AgBaAs (space group P6_3/mmc), Ba-on-Ag antisite defect; r2SCAN+rVV10 with HSE06 band edges; transition level above valence band (+1/0) 0.69 eV; transition level below conduction band (+1/0) 0.00 eV
AuAsOS (space group P2_1), O-site vacancy, 2a (0.08, -0.08, 0.47), allowed μ_i giving the lowest defect ΔH_f; r2SCAN with HSE06 band edges (remark: further charges may be stable); formation energy with Fermi level at valence band top (charge +2) 0.11 eV; formation energy with Fermi level at valence band top (charge +1) 0.41 eV; formation energy with Fermi level at valence band top (charge 0) 1.05 eV
NbTaCu6Se8 (space group F-43m), Nb-on-Ta antisite defect, in the growth environment that most promotes this defect; r2SCAN with HSE06 band edges; formation energy with Fermi level at valence band top (charge 0) 0.07 eV
CuCo(PO4)2 (space group P21/m), (001) surface, ending in O over P; r²SCAN (remark: The electron affinity lies outside the usual range, so it may be wrong); outer atoms move out from slab middle (O) 0.08 Å
(0001)-oriented SnZnSm surface (space group P6_3/mmc), a half-occupied layer of Sm termination above Sn; r²SCAN; work function 2.06 eV
(111)-oriented Ca5SrO6 surface (space group C2/m), Ca2O2 termination above SrCaO2, from the bulk band edges; r²SCAN; electron affinity 0.18 eV
C7H14N2O4 (space group P-1), F dopant on an O site, crystallographic site 2i, (x, y, z) = (0.37, 0.53, 0.31); r2SCAN+rVV10 with HSE06 band edges; zero phonon line (hole capture at charge 0) 3.60 eV; relaxation energy (hole capture at charge 0) 2.13 eV; mean phonon energy (hole capture at charge 0) 118 meV; classical barrier to nonradiative capture (hole capture at charge 0) 0.25 eV; emission peak if radiative (hole capture at charge 0) 1.47 eV; emission width at 300 K (hole capture at charge 0) 1.20 eV
alpha-SnSe (space group Pnma), Se vacancy; r2SCAN+rVV10 with HSE06 band edges (remark: further charges may be stable); zero phonon line (electron capture at charge +1) 0.68 eV; relaxation energy (electron capture at charge +1) 0.44 eV; mean phonon energy (electron capture at charge +1) 6 meV; lower bound on the Huang Rhys factor (electron capture at charge +1) 77.4; classical barrier to nonradiative capture (electron capture at charge +1) 0.03 eV
elemental silicon (Si), substitutional N atom neighboring a substitutional As atom; HSE (remark: shallow levels aren't counted); only stable charge 0 e
Al3LiCs2F12 (space group R-3m), Li-site vacancy, in the growth environment that most promotes this defect; r2SCAN with HSE06 band edges (remark: further charges may be stable); formation energy with Fermi level in mid gap -0.52 eV
Sc3Se4 (space group C2/m); r²SCAN; volume 22.9 Å³/atom
cubic Y2O3 (space group Ia-3), Ge on Y's site next to Hf on Y's site; r²SCAN; transition level above valence band (+2/0) 2.58 eV; transition level above valence band (0/-1) 3.97 eV; transition level above valence band (-1/-2) 4.35 eV
HgCu2O4 (space group I4_1/a), Hg-on-Cu antisite defect; r2SCAN with HSE06 band edges; transition level above valence band (+1/0) 1.15 eV; transition level below conduction band (+1/0) 0.46 eV
In6WO12 (space group R-3), Sn on In's site, in the growth that favours it most; r2SCAN with HSE06 band edges (remark: further charges may be stable); formation energy with Fermi level in mid gap -1.08 eV
(01-12)-oriented HfIn2CaO6 surface (space group R3), O termination above O and 2 In, from the bulk band edges; HSE; electron affinity 3.01 eV
monoclinic hafnium dioxide, Ta dopant on a Hf site neighboring a Ca dopant on a Hf site; HSE (remark: the host may rearrange around Ca_Hf–Ta_Hf(+1)); metastable transition level above valence band (+1/0) 1.26 eV; metastable transition level below conduction band (+1/0) 4.43 eV
Al2SrSe4 (space group Cccm), Fe dopant on an Al site; r2SCAN+rVV10 with HSE06 band edges; transition level above valence band (+1/0) 0.28 eV; transition level below conduction band (+1/0) 3.82 eV; transition level above valence band (0/-1) 2.05 eV; transition level below conduction band (0/-1) 2.04 eV; transition level above valence band (-1/-2) 3.65 eV; transition level below conduction band (-1/-2) 0.45 eV
silver gallium germanium sulfide (AgGaGeS4) (space group I-4), N dopant on a S site; r2SCAN with HSE06 band edges; emission width at 300 K (electron capture at charge 0) 0.35 eV
Pd2Nb (space group Immm), dilute Ir impurity; r²SCAN (remark: it replaces Pd; with a chemical potential of -0.63 eV for the replaced atom); heat of solution from its element -0.69 eV
ordered BeTe0.5Se0.5 (space group I-42d), F dopant on a Se site; HSE (remark: further charges may be stable); transition level above valence band (+1/-1) 2.20 eV; transition level below conduction band (+1/-1) 0.76 eV
FeY (space group R-3m); r2SCAN+rVV10; layer thickness between outermost nuclei 3.69 Å; layer strain when freed -2.6 %; layer spacing in the crystal 6.64 Å; shortest contact between layers 3.79 Å
ordered Mg0.5Zn0.5S (space group Pmc2_1), Nd dopant on a Zn site; r2SCAN with HSE06 band edges (remark: further charges may be stable); zero phonon line (hole capture at charge 0) 3.41 eV; relaxation energy (hole capture at charge 0) 0.38 eV; mean phonon energy (hole capture at charge 0) 34 meV; lower bound on the Huang Rhys factor (hole capture at charge 0) 11.0; classical barrier to nonradiative capture (hole capture at charge 0) 6.09 eV; emission peak if radiative (hole capture at charge 0) 3.04 eV
CdAg4Si2S7 (space group Cc), Cd-site vacancy, in the growth environment that most promotes this defect; r2SCAN with HSE06 band edges (remark: further charges may be stable); formation energy with Fermi level at valence band top (charge +2) 1.25 eV; formation energy with Fermi level at valence band top (charge -1) 1.75 eV; formation energy with Fermi level at valence band top (charge -2) 2.49 eV
(102)-oriented L-antimony(III) oxide fluoride surface, Sb termination above F, O (out of OF), a half-occupied layer of Sb and OF, from the bulk band edges; r2SCAN+rVV10; ionization energy 5.35 eV
ZnBeGe2As4 (space group I-42m), Li dopant on a Zn site, in the growth environment that most promotes this defect; r2SCAN with HSE06 band edges; formation energy with Fermi level at valence band top (charge 0) 0.96 eV; formation energy with Fermi level at valence band top (charge -1) 0.98 eV
wurtzite ZnO (space group P63mc), Ag on Zn's site next to S on O's site; r²SCAN (remark: Ag_Zn–S_O(+5) can rearrange into a lower defect; Ag_Zn–S_O(+5) has rearranged away from the named sites; the host may rearrange around Ag_Zn–S_O(+5); Ag_Zn–S_O(+5) may not be converged); transition level above valence band (+5/+3) -0.22 eV
β-bismuth orthoniobate, Bi-site vacancy, 2i site, fractional coordinates 0.22, 0.17, 0.13, growth regime where this defect forms most readily; r2SCAN with HSE06 band edges (remark: further charges may be stable); formation energy with Fermi level at valence band top (charge +3) 2.98 eV; formation energy with Fermi level at valence band top (charge +2) 2.58 eV; formation energy with Fermi level at valence band top (charge +1) 2.88 eV; formation energy with Fermi level at valence band top (charge 0) 4.54 eV; formation energy with Fermi level at valence band top (charge -3) 7.01 eV
AlZn2CuSe4 (space group I-42m), Al-on-Zn antisite defect, in the growth environment that most promotes this defect; r2SCAN with HSE06 band edges; formation energy with Fermi level in mid gap 0.46 eV
Cs3OF (space group P2_1/m); r2SCAN+rVV10 (remark: The free layer's ionisation energy lies outside the usual range, so it may be wrong); layer thickness between outermost nuclei 6.42 Å; layer spacing in the crystal 9.25 Å; shortest contact between layers 3.91 Å
BiBa2SbO6 (space group C2/m), N dopant on an O site, Wyckoff position 8j (0.03, 0.27, 0.3), chemical potential limit giving the lowest defect formation energy; r2SCAN with HSE06 band edges; formation energy with Fermi level in mid gap 2.78 eV
AgMgGaSe3 (space group Cm), Ga vacancy; r2SCAN+rVV10 with HSE06 band edges (remark: further charges may be stable); unpaired electrons (charge +1) 0.00; unpaired electrons (charge -1) 0.00; unpaired electrons (charge -2) 1
Y0.75Pr0.25VO3 (space group Pnma), random-alloy phase; HSE (remark: 4f levels left out); calculated band gap 2.38 eV